DFT results

Compound, System, Method, Remark, "Slab energy in excess of the bulk crystal and free H2O at 0 K, divided by the total area of both surfaces [J m⁻²]", Total energy referenced to the bulk monoclinic (P21/c) crystal and isolated H2O molecules at T = 0 K [meV per cation], "Reaction energy relative to the bare film per pair of charges added to the surfaces, with uptake of H2O (negative if favorable) [eV]"
free-standing (101) slab of polar orthorhombic (Pca21) Hf0.5Zr0.5O2 with 8 cation layers, "polar axis c, Hf and Zr in alternate planes, with 2 × (OH⁻ added on the positive face and H⁺ added on the negative face) per 37 Å² cell", PBEsol on r²SCAN+rVV10 geometries, not checked against measurements; includes the effect of the field from its faces' net charge; it may have no barrier to the lower form; only metastable, 1.067, 361.7, -1.756